Computed values

formula; functional; remark; barrier height Φ_Bn [eV]; barrier height Φ_Bp [eV]
BaPd(010)/Ga3PO7(11-20) interface; r2SCAN+rVV10 with HSE06 band edges; this method failed a lab check: a barrier's change between two metals on one substrate; 1.31; 4.16
Pt2Si(100)/Cu2CdSnTe4(103) interface; r2SCAN+rVV10 with HSE06 band edges; this method failed a lab check: a barrier's change between two metals on one substrate; 0.266; 0.246
Tm(0001)/InGaAs2(100) [zincblende (110)] interface; r2SCAN+rVV10 with HSE06 band edges; "this method failed a lab check: a barrier's change between two metals on one substrate; 4f levels left out"; -0.326; 0.885
Ni3N(11-21)/InSbS3(001) interface; r2SCAN+rVV10 with HSE06 band edges; this method failed a lab check: a barrier's change between two metals on one substrate; 0.410; 1.74
Pt(100)/SrZn2P2(10-11) interface, coincidence cell 3; r2SCAN+rVV10 with HSE06 band edges; this method failed a lab check: a barrier's change between two metals on one substrate; 0.506; 0.940
Cu3Al(100)/BaAu2O4(110) interface; r2SCAN+rVV10 with HSE06 band edges; this method failed a lab check: a barrier's change between two metals on one substrate; 1.01; 1.99
Cu(111)/PbTi3O7(001) interface; r2SCAN+rVV10 with HSE06 band edges; this method failed a lab check: a barrier's change between two metals on one substrate; 0.843; 2.44
hexagonal La(0001)/BaMg2As2(0001) interface; r2SCAN+rVV10 with HSE06 band edges; this method failed a lab check: a barrier's change between two metals on one substrate; 0.132; 1.44
P-6m2 WC(11-20) on P-3m1 Pd3P2S8(0001); r2SCAN+rVV10 with HSE06 band edges; this method failed a lab check: a barrier's change between two metals on one substrate; 1.10; 1.42
Ta2C(0001)/GdNbO4(010) interface; r2SCAN+rVV10 with HSE06 band edges; "this method failed a lab check: a barrier's change between two metals on one substrate; 4f levels left out"; 0.956; 4.23
hexagonal NbN(10-10)/ZnCr2O4(100) interface; r2SCAN+rVV10 with HSE06 band edges; this method failed a lab check: a barrier's change between two metals on one substrate; 1.76; 2.49
Im-3m W(100) on Fm-3m CaO(100); r2SCAN+rVV10 with HSE06 band edges; this method failed a lab check: a barrier's change between two metals on one substrate; 1.09; 4.22
AuGa2 contact to Cd2SeTe(110); r2SCAN with HSE06 band edges; "this method failed a lab check: a barrier's change between two contacts on one III–V crystal; this method failed a lab check: a barrier's change between two nitrides or other such compounds on Si or Ge"; 0.0208; 1.08
Ta5Si3 on SiGe(001); r2SCAN with HSE06 band edges; -; 0.678; 0.356
PdCoO2(01-12)/Mg3NF3(100) interface; r2SCAN+rVV10 with HSE06 band edges; this method failed a lab check: a barrier's change between two metals on one substrate; 3.02; 2.47
monolayer MoSi2N4 on Bi(0001); r2SCAN+rVV10 with HSE06 band edges; this method failed a lab check: a barrier's change between two contacts, against spectra; 0.203; 2.17
Au(111)/CaH2(011) interface; r2SCAN+rVV10 with HSE06 band edges; this method failed a lab check: a barrier's change between two metals on one substrate; 1.57; 2.56
Au(110)/TlAsS2(001) interface, coincidence cell 2; r2SCAN+rVV10 with HSE06 band edges; this method failed a lab check: a barrier's change between two metals on one substrate; 0.920; 1.24
Fm-3m Cu(100) on P21 AsS2(100); r2SCAN+rVV10 with HSE06 band edges; this method failed a lab check: a barrier's change between two metals on one substrate; 0.982; 1.07
TaGe2(0001)/Mg4Nb2O9(0001) interface; r2SCAN+rVV10 with HSE06 band edges; this method failed a lab check: a barrier's change between two metals on one substrate; 1.16; 4.08
C2/c Pd5B2(100) on C2/c V2Se9(110); r2SCAN+rVV10 with HSE06 band edges; this method failed a lab check: a barrier's change between two metals on one substrate; 0.852; 0.681
TaB(010)/ScN(100) interface; r2SCAN+rVV10 with HSE06 band edges; this method failed a lab check: a barrier's change between two metals on one substrate; 0.187; 0.737
TaSb2(20-1)/PbClF(001) interface; r2SCAN+rVV10 with HSE06 band edges; this method failed a lab check: a barrier's change between two metals on one substrate; 1.02; 3.27
ZrTe2(0001)/TlAlF4(001) interface; r2SCAN+rVV10 with HSE06 band edges; this method failed a lab check: a barrier's change between two metals on one substrate; 3.50; 1.76